Simulation summary

Na4FePtO6 (sodium iron platinum oxide) in C2 by r²SCAN+U => magnitude of the spin contribution to the iron magnetic moment in the presence of SOC 3.94 Bohr magnetons, magnitude of the spin contribution to the platinum magnetic moment in the presence of SOC 0.22 Bohr magnetons, net spin magnetic moment including spin–orbit interaction 4.19 μB per formula unit
K2Tl3OsO6 (potassium thallium osmium oxide) in C2/m by r2SCAN meta-GGA => magnitude of the spin contribution to the osmium magnetic moment in the presence of SOC 0.42 Bohr magnetons, net spin magnetic moment including spin–orbit interaction 0.93 μB per formula unit
RbBiMnSe3 (rubidium bismuth manganese selenide) in P2_1/m by r²SCAN+rVV10 => magnitude of the spin contribution to the manganese magnetic moment in the presence of SOC 4.15 Bohr magnetons
intermetallic Mg2FeRh4Sn in P4/mmm by r2SCAN meta-GGA => magnitude of the spin contribution to the iron magnetic moment in the presence of SOC 3.54 Bohr magnetons, magnitude of the spin contribution to the rhodium magnetic moment in the presence of SOC 0.36 Bohr magnetons, net spin magnetic moment including spin–orbit interaction 4.67 μB per formula unit
Rb4HgF7 (rubidium mercury fluoride) in C2/m by r2SCAN meta-GGA => magnitude of the spin contribution to the mercury magnetic moment in the presence of SOC 0.32 Bohr magnetons
ZnPtRh2O6 (zinc platinum rhodium oxide) in Cmmm by r2SCAN meta-GGA => magnitude of the spin contribution to the rhodium magnetic moment in the presence of SOC 0.29 Bohr magnetons, net spin magnetic moment including spin–orbit interaction 1.42 μB per formula unit
Ag3UI2F6 in C2/m by r²SCAN+U => magnitude of the spin contribution to the uranium magnetic moment in the presence of SOC 0.82 Bohr magnetons, net spin magnetic moment including spin–orbit interaction 0.94 μB per formula unit
KCuPaTe3 (potassium copper protactinium telluride) in Cmcm by r²SCAN+rVV10 => magnitude of the spin contribution to the protactinium magnetic moment in the presence of SOC 0.97 Bohr magnetons